We ran r2SCAN+rVV10 on CoPtNi2 (P2/m, No. 10) (remark: doubtful: it includes the strain energy of another functional's geometry) and found that its formation energy is 0.0 eV per atom. We ran DFT (PBEsol) on YAlO3 (R32, No. 155) ((0001) biaxial strain, ε∥ = +2%, ε⊥ = 0) and found that its energy relative to the unstrained cell is 12.48 meV/atom and its mean in-plane stress, positive in tension is 8.728 GPa. We ran DFT (PBEsol) on Zr2Nb3C2N3 (Cm, No. 8) (remark: doubtful) and found that its density of states at the Fermi level is 0.337 states/eV per atom. We ran Stillinger-Weber (force field) on wurtzite CdSe and found that its lowest optical phonon at the zone centre (negative if imaginary) is 73.84 cm⁻¹. When Al4PAs3 (Amm2, No. 38) is calculated with DFT (PBE), the volume is 23 Å³ per atom. We ran DFT (PBEsol) on Zr2Ti3N5 (C2/m, No. 12) (at p = 4.5 GPa) and found that its density of states within about 0.2 eV of the Fermi level is 0.391 states/eV per atom. We ran SevenNet-l3i5 (machine-learned potential) on TiMoSe2Te2 (P3m1, No. 156) (remark: doubtful: it includes the strain energy of another functional's geometry) and found that its formation energy is -0.7 eV per atom. When Sn2ZrTe3S2Se (P3m1, No. 156) is calculated with r2SCAN+rVV10, the density of states at the Fermi level is 0.209 states/eV per atom. When Al5P3As2 (R3m, No. 160) is calculated with DFT (PBEsol) (remark: doubtful: it includes the strain energy of another functional's geometry), the formation energy is -0.5 eV per atom. When CoTl3 (P42/mnm, No. 136) is calculated with MS2, the density of states within about 0.4 eV of the Fermi level is 0.495 states/eV per atom, the spin polarisation near the Fermi level is -12.58 % and the largest spin moment on one atom is 1.407 μB. When GaScN2 (P3m1, No. 156) is calculated with DFT (PBEsol), the electron effective mass is 0.20 electron masses. We ran DFT (PBE) on YGaO3 (R-3c) and found that its lowest optical phonon at the zone centre (negative if imaginary) is -127.5 cm⁻¹.